Compound  System  Functional  Remark  C 1s core-level binding energy relative to EF (calibrated against one experimental peak) [eV]
Mo(110)-(2×1) with 0.5 ML of O in threefold hollow sites  C atom (bonded to 3 H and N; one of 6 alike) of intact adsorbed ZrCp(NMe2)3, coverage 0.89 per nm²  RPBE ΔSCF on r²SCAN+rVV10 geometries  its lab check passed, but had no case like this; at best metastable, as a reacted form is lower  285.22